Computed values

## AuAg intermetallic (P-6m2)
mBEEF results
V/N: 21.5 Å3/atom

## magnesium gallium titanium oxide (MgGa2TiO6) (R3)
HSE06 results
calculated energy band gap: 5.15 eV

## Zr2Se (P-3m1), on the lattice of Zr2S
r2SCAN results
wavenumber of the lowest-lying optical phonon at the Brillouin zone centre (negative if imaginary): 152.2 cm-1

## sodium mercury selenide (Na2HgSe2) (I4/mmm), (001) in-plane biaxial strain of +1.6%, no out-of-plane cell relaxation
GLLB-SC results
calculated energy band gap: 2.67 eV

## rubidium magnesium chloride (Rb2MgCl4) (I4/mmm)
r2SCAN+D3(BJ)-ATM results
maximum zone-centre phonon frequency ω_max of the modelled cell: 291.8 cm-1

## radium cadmium antimonide (RaCd2Sb2) (P-3m1), pressurized to 6 GPa
LDA+SOC results
N(E) within ~0.2 eV of E_F: 0.022 states/eV per atom

## barium palladium tin silicide (BaPdSnSi2) (I4mm), applied [001]–[110] shear of +3%
PBEsol results
N(E) within ~0.2 eV of E_F: 0.351 states/eV per atom
strain energy per atom: 2.942 meV per atom
shear stress: 1.429 GPa

## yttrium nickel germanide (YNiGe2) (R-3m)
PBEsol results
wavenumber of the lowest-lying optical phonon at the Brillouin zone centre (negative if imaginary): 140.2 cm-1
ρ_ab (phonon-limited, 300 K): 16.89 uOhm cm
phonon-limited electrical resistivity ρ_c at room temperature: 18.21 uOhm cm
λ_e-ph: 0.267
mean free path of electrons at room temperature: 10.99 nm

## Mg2GaAsN4 (Pmn21)
r2SCAN results
calculated energy band gap: 2.63 eV

## CuInSSe (Cc)
HSE06 results
mass density: 5.192 g cm⁻³
average distance from each atom to its closest neighbor: 2.402 Å
unit-cell parameter a: 8.046 Å
unit-cell parameter b: 8.049 Å
unit-cell parameter c: 6.995 Å
lattice parameter β (conventional cell): 125.2 °

## TiSi3C4 (P3m1), +2.4% uniaxial strain along [1-100], other dimensions held
PBEsol results
strain energy per atom: 7.739 meV per atom
axial stress under uniaxial loading (tensile positive): 9.494 GPa

## sodium scandium indium chloride (Na2ScInCl6) (R3)
r2SCAN results
V/N: 27.0 Å3/atom

## HgLaScCd intermetallic (F-43m)
rSCAN results
N(E) within ~0.2 eV of E_F: 1.221 states/eV per atom
Fermi velocity averaged over the Fermi surface: 2.524 10⁵ m/s

## Si2CN4 (Aea2), applied [001]–[100] shear of +2.25%
G0W0+BSE results
binding energy E_bind of the lowest momentum-direct exciton: 1.552 eV
index of refraction n at a wavelength of 589 nm accounting for electron-hole attraction: 1.851

## HfTiMoNi (P4mm)
PBEsol results
N(E) within ~0.2 eV of E_F: 0.859 states/eV per atom
Fermi velocity averaged over the Fermi surface: 3.282 10⁵ m/s
VRH shear modulus G: 55.72 GPa
polycrystalline Young's modulus (Hill): 150.6 GPa
c11: 252.3 GPa
c12: 149.0 GPa

## LiScSTe (P3m1), keeping the LiLuSTe lattice
PBEsol results
calculated energy band gap: 1.10 eV